La2Cu2GeSn [P-6m2] was studied in HSE06 hybrid DFT, where its bulk elastic modulus equals 73 GPa.

SrPbP [P4/nmm] was studied in MACE-MPA-0 (machine-learned potential), where its bulk elastic modulus equals 31 GPa.

Within DFT (PBEsol), MgZnSe2 [R3m] is found to have a bulk elastic modulus of 55 GPa.

Within DFT (PBEsol), B2CTe [I-42d] is found to have a bulk elastic modulus of 174 GPa.